{"formula": "tetragonal CoNi4", "sg": "I4/m, no. 87", "case": "(001) surface plane, 6.9 Å thin film", "xc": "PBEsol", "electron work function [eV]": 5.0}